DFT results

CoSrSb in P63/mmc was studied in r2SCAN, where its polycrystalline Poisson's ratio ν (Hill average) equals 0.306, its polycrystalline longitudinal elastic wave velocity vl equals 4.137 km s⁻¹, its aggregate shear-wave velocity VS equals 2.187 km s⁻¹ and its θD from elastic constants equals 248.5 K. KMg4PAs2 in P4/mmm (at 2 GPa) was studied in PBEsol, where its cell volume per atom equals 22.7 A^3/atom. BiPbIn in Cm was studied in PBEsol, where its average distance from the Pb site to its first coordination shell equals 3.229 Å. CuTl2Cl2Br2 in I4/mmm (-1% isotropic strain within the (110) plane) was studied in r2SCAN, where its theoretical bandgap energy equals 0.00 eV. Within r2SCAN, Pd3Cu3Sn2 in Pmmm is found to have a bulk modulus B0 of 149 GPa. Within r2SCAN, ordered Cd2PdGa0.5Al0.5 in P-6m2 (-1.2% isotropic strain within the (0001) plane) is found to have a density of states N(E) averaged over approximately EF ± 0.2 eV of 0.201 states/eV per atom and an average of the two in-plane principal stresses (tension taken as positive) of -2.527 GPa. Within PBEsol, PtCsF6 in R-3m (under uniaxial strain of -3% in the [1-100] direction) is found to have a cell volume per atom of 17.9 A^3/atom. Within r2SCAN, Au2Ag5 in C2/m is found to have a cell volume per atom of 17.4 A^3/atom. C12H28NiP2Se4 in P21/c (under an applied pressure of 3 GPa) was studied in HSE06 (remark: doubtful), where its harmonic average of the effective mass of holes over crystal directions equals 4.425 m0. Within PBEsol, Fe2S3 (iron(III) sulfide) in P-31c is found to have a frequency of the lowest Γ-point optical mode (negative values denote imaginary frequencies) of -100.6 cm^-1. Cu3WTi4 in P4/mmm (-1.5% isotropic strain within the (100) plane) was studied in r2SCAN, where its lattice parameter c equals 11.96 Å, its mass density equals 7.987 g/cm^3, its mean nearest-neighbour distance equals 2.668 Å, its shortest Cu–neighbor distance in the first coordination shell equals 2.652 Å, its distance from copper to the furthest atom in its first coordination sphere equals 3.190 Å and its out-of-plane strain ε⊥ for the (100) orientation equals 1.850 %. PtKO6I in P312 was studied in PBEsol, where its cell volume per atom equals 15.6 A^3/atom. NiCo6Fe2Lu3 in R-3m (same cell size and shape as Y3Fe2Co6Ni) was studied in PBEsol, where its magnetic moment per atom equals 0.98 μB per atom. Within HSEsol, Pd4NiAuIn6 in I4/mmm is found to have a cell volume per atom of 16.9 A^3/atom. Within r2SCAN, Ba2YZrO6 in C2/m (+2.25% biaxial strain in the (010) plane, other dimensions held) is found to have a 589 nm reflectivity of 6.489 %, a refractive index n (λ = 589 nm) of 1.681, a 589 nm extinction coefficient of 0.047, a refractive index n (λ = 193 nm) of 2.546 and a 193 nm extinction coefficient of 0.962. pentaerythritol (C5H12O4) (under an applied pressure of 2 GPa) was studied in DSH, where its theoretical direct gap Eg,dir equals 9.493 eV. Within mTASK, ordered Sr3As1.5P0.5 in Cm is found to have an average electron effective mass of 0.43 m0. Pd2Ni2SnGe in C2/m was studied in SevenNet-0 (machine-learned potential), where its Hill shear modulus equals 30.35 GPa, its VRH-averaged elastic modulus E equals 85.30 GPa, its polycrystalline Poisson's ratio ν (Hill average) equals 0.405, its polycrystalline longitudinal elastic wave velocity vl equals 4.442 km s⁻¹, its aggregate shear-wave velocity VS equals 1.775 km s⁻¹ and its θD from elastic constants equals 242.8 K. TlPd2Pt in P4/mmm (+1.6% isotropic strain within the (001) plane) was studied in PBEsol, where its cell volume per atom equals 16.3 A^3/atom. Within MACE-MPA-0 (machine-learned potential), Ca3ZnO in Pm-3m (+1% biaxial strain in the (110) plane) is found to have a cell volume per atom of 23.1 A^3/atom. LiScZr2O6 in R3 was studied in HSE06 (remark: doubtful), where its harmonic average of the effective mass of holes over crystal directions equals 2.955 m0. Pt4Zr2HfGe4 in Immm was studied in PBEsol, where its cell volume per atom equals 16.9 A^3/atom. Xe (xenon) in P63/mmc (under an applied pressure of 8 GPa) was studied in B3PW91, where its theoretical bandgap energy equals 7.84 eV. In experiments on Xe (solid) at ambient pressure, the band gap is 9.28 eV (ionization to conduction band bottom). Within MACE-MPA-0+D3(BJ) (machine-learned potential), ordered Sc0.375Ga0.125Al0.5N in Cm (+2% isotropic strain within the (010) plane) is found to have a cell volume per atom of 12.1 A^3/atom. Within rSCAN, Cu2BaGeS4 in I-42m is found to have a harmonic average of the effective mass of holes over crystal directions of 0.906 m0. ordered Hf0.75Zr0.25PdGe in Cm was studied in optPBE-vdW, where its theoretical bandgap energy equals 0.00 eV. Within optB88-vdW, Cu3FeTi4 in P4/mmm (remark: doubtful: it includes the strain energy of another functional's geometry) is found to have a ΔEf of -0.14 eV per atom. Within PBEsol, SnCo2Zr2 in P4/mbm (under uniaxial strain of +3% in the [001] direction) is found to have a cell volume per atom of 16.5 A^3/atom. Sc2BeSiN4 in I-42m (same cell size and shape as BeAl2SiN4) was studied in LDA, where its harmonic average of the effective mass of holes over crystal directions equals 1.312 m0. NaLiHfF6 in P312 was studied in r2SCAN, where its theoretical bandgap energy equals 8.52 eV. In5Cu2Ag in Cm was studied in PET-OMAD-S (machine-learned potential), where its cell volume per atom equals 20.1 A^3/atom. C3H12GaN in R3m (at 6 GPa) was studied in r2SCAN+D3(BJ), where its theoretical bandgap energy equals 5.70 eV.